| compound | space group | system | functional | remark | result |
|---|---|---|---|---|---|
| tetragonal intermetallic Sc$_2$PdPt$_8$Bi | I4/mmm, tetragonal | dopant pair: middle | r²SCAN+SOC | - | density of states within about 0.4 eV of the Fermi level 0.489 states/eV per atom |
| Mg2CdZn2Se5 | Imm2 | (100) surface, 4.1 Å film | r²SCAN+D3(BJ) | - | ionization potential 6.28 eV |
| rhombohedral Mg$_2$Zn$_3$Se$_2$Te$_3$ | R3m, rhombohedral | (11$\bar{2}$0) slab, 6.4 Å slab | PBEsol | - | theoretical band gap 1.85 eV |
| rock-salt PbSe | Fm-3m | Pd substituting for Pb, 1 in 16 | SOGGA | doubtful: the moment doesn't fit the electron count, so bands are partly filled on this k-mesh | net spin moment of the cell 0.515 μB; largest spin moment on one atom 0.190 μB |
| hexagonal niobium tin sulfide (Nb$_3$SnS$_6$) | P6$_3$22, hexagonal | vanadium incorporated on the niobium sublattice (site 2 of 2), substituted fraction x = 1/12 | PBEsol | - | density of states within about 0.4 eV of the Fermi level 0.338 states/eV per atom |
| CaY2Cu6 | P6/mmm | (10-10) surface, 18.8 Å film | SG4 | doubtful: it includes the strain energy of another functional's geometry | surface energy 1.43 J/m2 |
| Ti2WAl | Fm-3m | (110) surface, 8.9 Å film | PBEsol | doubtful: the average over energy may be far from the value at the Fermi level itself, and can even change the other way | density of states within about 0.2 eV of the Fermi level 1.009 states/eV per atom |
| monoclinic scandium copper gallium silicide (Sc$_2$Cu$_{10}$Ga$_{13}$Si) | Cm, monoclinic | - | BLYP | - | density of states within about 0.4 eV of the Fermi level 0.274 states/eV per atom |
| HfMn2 | P63/mmc | - | r2SCAN | - | density of states within about 0.4 eV of the Fermi level 0.775 states/eV per atom; spin polarisation near the Fermi level 27.00 %; largest spin moment on one atom 2.458 μB |
| trigonal magnesium tin cobalt fluoride (MgSnCoF$_6$) | P312, trigonal | (11$\bar{2}$0) slab, 10.6 Å slab | PBEsol | - | largest spin moment on one atom 2.596 μB |
| trigonal potassium scandium vanadium oxide (K$_3$ScV$_2$O$_8$) | P$\bar{3}$m1, trigonal | neutral oxygen vacancy defect (2-fold site), 42-atom simulation cell | r²SCAN+rVV10 | - | net spin moment of the cell 2 μB; largest spin moment on one atom 1.135 μB |
| hexagonal intermetallic VNiGa | P6$_3$/mmc, hexagonal | (10$\bar{1}$0) slab, 10.7 Å slab | r2SCAN | - | mean distance to the nearest neighbour 2.409 Å; distance between the film's outermost nuclei 9.726 Å; shortest distance between two atoms 2.310 Å |